DFT results

Crystal & Space group & Case & Theory & Remark & Result \\
\hline
SrCeN2 & R-3m & - & r²SCAN & - & electronic permittivity 8.22; ionic permittivity 53.1; refractive index 2.87; birefringence 0.396; reflectance below the gap 0.233; electronic polarisability 11.6 Å³ per formula unit \\
AgAu₂PS₄ & I222 & - & r2SCAN+rVV10 & has imaginary modes & most imaginary phonon frequency -56 cm-1; highest phonon frequency 536 cm-1; highest longitudinal phonon frequency at gamma 528 cm-1 \\
Ba₂Zn₂Sb₂O & P6₃/mmc & CB electrons & r2SCAN+SOC & The undoped crystal's own electrons and holes change the coefficient by 10 μV/K or more up to 10¹⁸ per cm³ at 900 K, and the second set's often at heavier doping and lower temperature too. Those values hang on the gap, and on giving electrons and holes the same relaxation time. r2SCAN usually makes a gap too narrow. HSE06 gives these bands a gap of 0.85 eV & Seebeck coefficient at 600 K (doping 1e+18 per cm³) -568 μV/K; Seebeck coefficient at 600 K (doping 1e+19 per cm³) -374 μV/K; Seebeck coefficient at 600 K (doping 1e+20 per cm³) -188 μV/K; Seebeck coefficient at 600 K (doping 1e+21 per cm³) -60 μV/K \\
ZnMnAsO₆ & P3̄1c & - & r2SCAN+U & - & rms displacement at 298 K (O, c) 0.083 Å; rms displacement at 298 K (O, perpendicular to c) 0.075 Å \\
Lu₃RuO₇ & Amm2 & - & r²SCAN & without LO-TO splitting & top optical phonon 839 cm-1 \\
KNaNbOF5 & Pna21 & - & r²SCAN & - & static permittivity 5.6 \\
ZrTeO₅ & C2/c & p-type carriers & r2SCAN+SOC & - & Seebeck coefficient at 900 K (doping 1e+18 per cm³) 756 μV/K; Seebeck coefficient at 900 K (doping 1e+19 per cm³) 558 μV/K; Seebeck coefficient at 900 K (doping 1e+20 per cm³) 361 μV/K; Seebeck coefficient at 900 K (doping 1e+21 per cm³) 180 μV/K \\
Ba₂ThS₆ & P4₂/nmc & - & r2SCAN+rVV10 & - & vibrational free energy (50 K) 31 meV/atom; vibrational free energy (100 K) 27 meV/atom; vibrational free energy (200 K) 5 meV/atom; vibrational free energy (298 K) -26 meV/atom; vibrational free energy (600 K) -166 meV/atom; vibrational free energy (1000 K) -411 meV/atom \\
orthorhombic Mn2B & Fddd & - & r²SCAN & may be too low, without LO-TO splitting & highest phonon frequency 634 cm-1 \\
Ba₂PCl & R3̄m & - & r2SCAN+rVV10 & - & nearest neighbours (Ba–P) 3.17 Å; nearest neighbours (Ba–Cl) 3.37 Å \\
PdSnSe₃ & C2/m & at 600 kelvin & r2SCAN+rVV10 & - & median free path (heat carriers) 13 nm; median speed (heat carriers) 1.9 km/s; median lifetime (heat carriers) 6.1 ps \\
CuIn₂AsTe₂ & I4̄m2 & Cu(2p3/2) photoemission peak & HSE & - & binding energy from the valence band top 929.93 eV \\